Simulation summary

DFT-PBEsol predicts that TiZrNbN2 in R3m has an enthalpy of formation of -1.5 eV atom⁻¹.
DFT-HSE06 gives Zn3STe2 in C222 (-2.25% biaxial strain in the (001) plane, other dimensions held) a calculated energy gap of 1.3 eV.
PET-OMat-S+D3(BJ) (machine-learned potential) gives SnTiBr6 in C2/m a Hill shear modulus of 9.86 GPa, a VRH-averaged elastic modulus E of 25.09 GPa and a Poisson's ratio νH in the Hill approximation of 0.272.
MACE-MPA-0 (machine-learned potential) predicts that In4GeS3 in I4/mmm (remark: without LO-TO splitting) has a maximum zone-center phonon frequency (no LO-TO splitting) of 197 cm-1.